Calculated properties

Task: estimate the DFT (r2SCAN) result for Rb2CdGeTe4 (I-42m).
Answer: mass density 4.96 g/cm³, decomposition energy (negative if stable) -13 meV atom⁻¹ and cohesive energy per atom 2.68 eV per atom

Q: What does DFT (PBEsol) give for Ag<sub>2</sub>Au<sub>3</sub>Zn<sub>3</sub> (P4mm)?
A: The magnetization M is 0.0 μB per atom.

Q: What does DFT (r2SCAN) give for Al<sub>2</sub>SiSe (I-42d)?
A: The volume per atom is 23 Å³/atom.

Q: What does DFT (r2SCAN) give for κ-Hf<sub>9</sub>W<sub>4</sub>S?
A: The computed VBM–CBM gap is 0.0 eV.